Simulation summary

crystal	system	method	remark	Q_Bader/A of the F [e/nm²]
metal-to-metal interface of bcc W(110) with an interfacial F dose of 3.5 × 10¹⁴ at/cm²	listed from the bottom up, close-packed rows parallel	r2SCAN meta-GGA	an idealized interface	-2.8
Cu-Cu contact between fcc (001) faces with interfacial F at 7 at/nm²	listed from the bottom up, close-packed rows parallel	r2SCAN meta-GGA	an idealized interface	-5.1
C11b MoSi₂(110)/F/C11b MoSi₂(110) junction with 2.8 F atoms/nm²	listed from the bottom up, close-packed rows parallel	r2SCAN meta-GGA	an idealized interface	-2.6
Rh-Rh contact between fcc (111) faces with interfacial F at 3.6 at/nm²	listed from the bottom up, close-packed rows parallel, the two leads aligned	r2SCAN meta-GGA	an idealized interface	-2.3
the CsCl-type RhAl(110) / 8 F atoms per nm² / CsCl-type RhAl(110) junction	listed from the bottom up, close-packed rows parallel	r2SCAN meta-GGA	an idealized interface; a lower structure may exist	-7.6
metal-to-metal interface of bcc Mo(110) with an interfacial F dose of 7.1 × 10¹⁴ at/cm²	listed from the bottom up, close-packed rows parallel	r2SCAN meta-GGA	an idealized interface	-5.5